formula & system & functional & remark & result \\
\hline
InGaZnO$_{4}$ (amorphous) & Ga atom (bonded to 4 O; 3.91 Å from the defect) at an O vacancy holding one H (charge -1; as H on metal; the missing O was bonded to 1 In, 2 Ga and 1 Zn; nearest metals Ga at 2.0 Å, Zn at 2.0 Å, Ga at 2.2 Å, In at 2.4 Å and Zn at 3.3 Å) & DFT-r2SCAN & such values missed their lab check; a learned potential made the glass; it may ionize in a larger cell; metals trap two of the electrons, and in HSE06 such forms are almost never as stable as charge +1 & NQCC C_Q for Ga-71 19.2 MHz; electric field gradient asymmetry parameter 0.68 \\
SiH$_{2}$/α-Al$_{2}$O$_{3}$(0001) (clean surface) & coverage 0.73 per nm², reacted: split into Si (on O) and 2 × H (on Al), 2 Si-H bonds opened & HSE06-D3//r2SCAN+rVV10 & not checked against measurements; other products may be lower & reactive adsorption energy from the gas (negative if exothermic) -3.63 eV \\